Relaxed structures from a DFT study of S on P's site next to interstitial H in InP (F-43m)

They can include metastable forms, forms that only their symmetry keeps from distorting, and reference structures, such as a clean host or a free molecule. Many lattices were held, and may come from another functional. Learned potentials proposed many of the starting structures, and made any amorphous part.

A supercell with the defect (1 H, 32 In, 31 P and 1 S atoms), relaxed in r2SCAN:
65
Lattice="0 0 11.8134 0 11.8135 0 -11.8135 0 0" pbc="T T T"
In -8.863 2.939 0.015
In -2.968 2.95 0
In -5.891 5.897 0.022
In -0.027 5.911 0.016
In -8.873 8.88 0.026
In -0.003 11.805 0.004
P -10.347 1.478 1.477
P -4.431 1.473 1.481
P -7.394 4.424 1.471
P -1.472 4.411 1.473
P -10.343 7.372 1.471
P -4.412 7.385 1.475
P -7.38 10.349 1.48
P -1.475 10.333 1.482
In -8.861 5.91 2.945
In -2.95 5.904 2.944
In -5.901 8.862 2.937
In -8.857 0.005 2.95
In -5.9 2.961 2.956
In -0.004 2.951 2.963
In -11.801 8.872 2.96
In -2.957 11.81 2.958
P -7.379 1.475 4.418
P -1.476 1.472 4.435
P -10.335 4.429 4.428
P -4.428 4.448 4.426
P -7.378 7.381 4.389
P -1.475 7.385 4.411
P -10.309 10.334 4.436
P -4.431 10.333 4.434
In -5.906 0.013 5.906
In -8.875 2.927 5.887
In -2.963 2.957 5.895
In -5.934 5.937 5.929
In -0.03 5.893 5.883
In -8.825 8.827 5.939
In -2.937 8.862 5.9
In -11.805 11.807 5.899
P -7.348 4.328 7.345
P -10.343 1.482 7.396
P -4.415 1.475 7.382
P -1.477 4.426 7.39
P -10.444 7.41 7.352
H -7.368 7.396 7.372
P -4.394 7.388 7.378
P -1.476 10.349 7.38
P -7.382 10.377 7.39
In -8.454 6.314 8.451
In -5.933 8.838 8.83
In -8.861 0.011 8.862
In -2.948 0.007 8.858
In -5.889 2.935 8.87
In -0.024 2.94 8.854
In -2.952 5.914 8.853
In -0.026 8.88 8.871
P -7.392 1.485 10.344
S -10.332 4.437 10.331
P -4.425 4.432 10.337
P -1.475 7.377 10.34
P -10.336 10.338 10.339
P -4.427 10.342 10.318
P -1.471 1.48 10.352
P -7.349 7.421 10.439
In -2.959 8.873 11.807
In -5.9 11.81 11.806

A supercell with the defect (1 H, 32 In, 31 P and 1 S atoms), relaxed in HSE06:
65
Lattice="0 0 11.8134 0 11.8135 0 -11.8135 0 0" pbc="T T T"
In -8.867 2.936 0.021
In -2.969 2.95 0.003
In -5.891 5.896 0.019
In -0.029 5.908 0.021
In -8.873 8.879 0.024
In -0.003 11.803 0.005
P -10.348 1.473 1.481
P -4.433 1.473 1.481
P -7.395 4.425 1.469
P -1.475 4.41 1.476
P -10.342 7.372 1.471
P -4.413 7.384 1.475
P -7.38 10.348 1.479
P -1.476 10.331 1.481
In -8.86 5.91 2.944
In -2.95 5.905 2.945
In -5.901 8.861 2.937
In -8.854 0.003 2.953
In -0.005 2.948 2.965
In -5.901 2.962 2.956
In -11.801 8.871 2.96
In -2.958 11.808 2.957
P -7.379 1.477 4.419
P -1.478 1.471 4.436
P -10.336 4.428 4.426
P -4.427 4.447 4.424
P -7.379 7.381 4.391
P -1.475 7.385 4.411
P -10.311 10.336 4.434
P -4.431 10.332 4.434
In -5.906 0.013 5.906
In -8.875 2.93 5.889
In -2.964 2.957 5.896
In -5.93 5.936 5.925
In -0.028 5.892 5.884
In -8.828 8.832 5.935
In -2.937 8.862 5.899
In -11.804 11.807 5.9
P -7.346 4.333 7.343
P -10.441 7.413 7.349
P -10.344 1.484 7.397
P -4.417 1.475 7.383
P -1.476 4.424 7.39
H -7.356 7.407 7.36
P -4.396 7.389 7.377
P -1.475 10.348 7.38
P -7.382 10.375 7.389
In -8.439 6.331 8.437
In -5.926 8.845 8.833
In -8.861 0.01 8.861
In -2.947 0.007 8.857
In -5.891 2.936 8.871
In -0.028 2.937 8.86
In -2.953 5.914 8.85
In -0.024 8.878 8.872
P -7.395 1.487 10.345
S -10.348 4.422 10.347
P -4.425 4.432 10.335
P -1.474 7.374 10.34
P -10.336 10.339 10.339
P -4.425 10.345 10.321
P -1.475 1.478 10.354
P -7.344 7.425 10.434
In -2.958 8.87 11.806
In -5.901 11.811 11.806

A supercell with the defect (1 H, 32 In, 31 P and 1 S atoms), relaxed in PBEsol:
65
Lattice="0 0 11.8134 0 11.8135 0 -11.8135 0 0" pbc="T T T"
In -8.871 2.939 0.018
In -2.97 2.95 0.001
In -5.891 5.896 0.02
In -0.027 5.906 0.014
In -8.874 8.88 0.029
In -0.002 11.803 0.005
P -10.348 1.473 1.482
P -4.432 1.473 1.482
P -7.395 4.425 1.47
P -1.472 4.407 1.473
P -10.344 7.372 1.472
P -4.412 7.385 1.474
P -7.378 10.349 1.481
P -1.475 10.332 1.483
In -8.86 5.91 2.944
In -2.948 5.904 2.94
In -5.9 8.861 2.937
In -8.854 0.003 2.954
In -0.004 2.949 2.966
In -5.899 2.964 2.955
In -11.799 8.873 2.961
In -2.958 11.809 2.957
P -7.378 1.477 4.418
P -1.477 1.471 4.436
P -10.334 4.429 4.427
P -4.426 4.45 4.425
P -7.377 7.38 4.392
P -1.476 7.386 4.409
P -10.305 10.332 4.44
P -4.431 10.333 4.434
In -5.907 0.013 5.906
In -8.877 2.926 5.888
In -2.964 2.956 5.895
In -5.933 5.935 5.927
In -0.033 5.891 5.881
In -8.825 8.822 5.943
In -2.937 8.862 5.899
In -11.803 11.807 5.898
P -7.347 4.329 7.342
P -10.345 1.482 7.399
P -4.417 1.475 7.382
P -1.478 4.424 7.389
P -10.446 7.408 7.352
H -7.36 7.406 7.359
P -4.401 7.391 7.376
P -1.476 10.35 7.378
P -7.381 10.374 7.391
In -8.451 6.316 8.448
In -2.954 5.916 8.848
In -5.932 8.842 8.835
In -8.86 0.011 8.862
In -2.946 0.009 8.857
In -5.89 2.935 8.872
In -0.025 2.942 8.864
In -0.027 8.88 8.871
P -7.395 1.487 10.346
S -10.328 4.441 10.329
P -4.424 4.433 10.335
P -1.476 7.377 10.338
P -10.335 10.338 10.339
P -4.426 10.344 10.318
P -1.473 1.478 10.356
P -7.347 7.424 10.436
In -2.957 8.873 11.806
In -5.9 11.812 11.807

A supercell with the defect (1 H, 32 In, 31 P and 1 S atoms), relaxed in RPBE:
65
Lattice="0 0 11.8134 0 11.8135 0 -11.8135 0 0" pbc="T T T"
In -8.867 2.944 0.011
In -5.888 5.891 0.023
In -0.021 5.913 0.009
In -8.876 8.881 0.031
In -0.003 11.805 0.004
P -10.349 1.48 1.476
P -4.43 1.473 1.482
P -7.394 4.423 1.471
P -1.468 4.409 1.467
P -10.345 7.373 1.473
P -4.411 7.385 1.475
P -1.475 10.333 1.482
P -7.378 10.35 1.48
In -8.86 5.911 2.942
In -2.948 5.902 2.939
In -5.9 8.861 2.937
In -8.857 0.005 2.95
In -5.897 2.964 2.956
In -0.005 2.951 2.965
In -11.799 8.874 2.962
In -2.956 11.809 2.959
P -7.377 1.475 4.416
P -1.475 1.472 4.436
P -10.334 4.429 4.426
P -4.429 4.452 4.428
P -7.378 7.38 4.389
P -1.477 7.386 4.408
P -10.3 10.327 4.441
P -4.431 10.333 4.435
In -5.907 0.013 5.907
In -8.878 2.923 5.884
In -2.966 2.956 5.894
In -5.94 5.935 5.934
In -0.035 5.89 5.879
In -2.937 8.862 5.899
In -11.8 11.804 5.895
In -8.824 8.814 5.952
P -7.352 4.321 7.347
P -10.344 1.481 7.397
P -4.415 1.474 7.383
P -1.48 4.425 7.388
P -10.455 7.404 7.359
H -7.375 7.394 7.373
P -4.397 7.39 7.377
P -7.383 10.377 7.391
P -1.476 10.352 7.378
In -8.475 6.293 8.473
In -2.953 5.917 8.849
In -5.939 8.834 8.833
In -8.86 0.013 8.863
In -2.942 0.012 8.86
In -5.888 2.932 8.872
In -0.017 2.95 8.854
In -0.03 8.885 8.874
P -7.392 1.486 10.347
P -4.423 4.433 10.334
S -10.303 4.467 10.304
P -1.477 7.379 10.34
P -10.333 10.34 10.34
P -4.429 10.342 10.312
P -1.464 1.487 10.353
P -7.351 7.417 10.445
In -2.969 2.95 11.812
In -2.962 8.875 11.805
In -5.898 11.81 11.806
